First-principles data

BaPdCuSi (#160), (11-20) surface plane, 8.4 Å film
functional: MS1
D(E) averaged from about 0.2 eV below to about 0.2 eV above E_F: 0.585 states/eV per atom